Simulation summary

| Compound | System | Functional | Mg–Si distance (center to ligand) [Å] | Angle Si-Mg-Si [degrees] |
|---|---|---|---|---|
| gaseous Mg(SiMe3)2 | name: bis(trimethylsilyl)magnesium | ωB97X-D3(BJ) | 2.586 | 180 |